r2SCAN+rVV10 run on α-cristobalite SiO₂(101) surface with 4.9 single silanols/nm², etch step (*O)3HfF + HF(g) → (*O)2HfF2···*OH (HF adding across the Hf-O back bond; Hf in place of the reacting Si atom), cell area 1.63 nm² (remark: not checked against measurements) finished: energy of adsorption before reaction (negative = favourable) = -0.95 eV, E(product) − E(separated reactants) = -0.96 eV, relative energy of the product at the best site found (separated reactants as zero) = -1.40 eV
HSE06-D3(BJ)//r2SCAN+rVV10 run on otherwise H-covered Si(001)-2×1 with rebonded SB steps, reaction Ga(C2H5)3(g) → Ga(C2H5)2* + C2H5* (dissociative adsorption) at two neighbouring rebonded atoms at a step's foot (bare Si and bare Si), 4.73 nm² cell (remark: not checked against measurements) finished: ΔE_ads before reaction (negative if bound) = -1.18 eV, energy of the product relative to the separated reactants = -3.49 eV